1. monazite-type CaSeO4 (P21/c): DFT (r2SCAN) shear modulus of elasticity 34 GPa, Young's modulus 87 GPa
2. Mn3Ti2TcO9 (P3c1), (10-10) surface: r²SCAN+U E_surf 1.4 J m⁻²
3. Cd2Sc2O5 (P-3m1, No. 164): DFT (r2SCAN) theoretical density 5.57 g cm⁻³, decomposition energy (negative if stable) 126 meV/atom, cohesion energy 5.29 eV/atom
4. YFeOs (P4122, No. 91): DFT (r2SCAN) μ_0M (r2SCAN) 0.56 T, μ0H_a (r2SCAN, self-consistent) -8.9 T, theoretical limit of the maximum energy product (self-consistent r2SCAN) 0 kJ/m³, hardness parameter κ from self-consistent r2SCAN calculations 0.00